Simulation summary

BaSrZr3O8 [Cm] was studied in hybrid DFT (HSE06), where its mean bond length between the Ba site and its 3 nearest neighbours equals 2.557 angstrom.
Within hybrid DFT (HSE06), Ba2CoZnO2S2 [P3m1] (remark: doubtful: two programs disagree under PBEsol) is found to have a mean bond length between the Ba site and its 3 nearest neighbours of 2.508 angstrom.